We ran HSE06//r²SCAN+rVV10 on β-Si3N4(0001) with 6.0 NH2 and 6.0 NH per nm², after replacing 4.0 NH2 per nm² by F (1.50 nm² cell) and found that its vacuum level offset between the modified and unmodified surfaces (modified minus unmodified), referenced to the bulk-like region of the slab is 1.27 eV.
When hydroxyl-terminated monoclinic-phase HfO2(-111) carrying 2.3 singly coordinated and 2.3 bridging OH groups per nm², after 0.8 OH groups per nm² were each replaced by one Br (1.31 nm² cell) is calculated with r²SCAN+rVV10, the vacuum level offset between the modified and unmodified surfaces (modified minus unmodified), referenced to the bulk-like region of the slab is -0.13 eV.
We ran RPBE//r²SCAN+rVV10 on HF-covered Si(100), 1.7 molecules/nm² adsorbed on the clean p(2×2) buckled-dimer reconstruction (1.18 nm² cell) (remark: r2SCAN+rVV10 missed its lab check on level shifts) and found that its vacuum level offset between the modified and unmodified surfaces (modified minus unmodified), referenced to the bulk-like region of the slab is 0.22 eV.
When initially bare InP(110), after adsorbing 2.7 Cl per nm² (1.47 nm² cell) is calculated with RPBE//r²SCAN+rVV10 (remark: a rebuilt layer, which a real surface needn't reach; r2SCAN+rVV10 missed its lab check on level shifts), the vacuum level offset between the modified and unmodified surfaces (modified minus unmodified), referenced to the bulk-like region of the slab is 0.73 eV.
We ran RPBE//r²SCAN+rVV10 on OH-covered am-SiO2 in a rearranged geometry, with 1.4 × 10¹⁴ OH/cm² replaced by Cl (1.45 nm² cell) (remark: one patch of a glass that a learned potential made) and found that its vacuum level offset between the modified and unmodified surfaces (modified minus unmodified), referenced to the bulk-like region of the slab is 0.28 eV.
When a restructured fluorinated (-111)-oriented monoclinic ZrO2 surface with F, after exchanging 2.3 × 10¹⁴ O atoms/cm² for 2 F apiece (1.33 nm² cell) is calculated with r²SCAN+rVV10 (remark: a rebuilt layer, which a real surface needn't reach), the vacuum level offset between the modified and unmodified surfaces (modified minus unmodified), referenced to the bulk-like region of the slab is -0.31 eV.
We ran r²SCAN+rVV10 on the initially bare anatase TiO2(101) surface at an adsorbed HF coverage of 3.4 nm⁻² (1.16 nm² cell) (remark: a rebuilt layer, which a real surface needn't reach) and found that its vacuum level offset between the modified and unmodified surfaces (modified minus unmodified), referenced to the bulk-like region of the slab is 0.15 eV.
When initially bare wurtzite ZnO(10-10), after adsorbing 17.9 H per nm² (1.34 nm² cell) is calculated with rev-vdW-DF2//r²SCAN+rVV10 (remark: a rebuilt layer, which a real surface needn't reach), the vacuum level offset between the modified and unmodified surfaces (modified minus unmodified), referenced to the bulk-like region of the slab is -0.12 eV.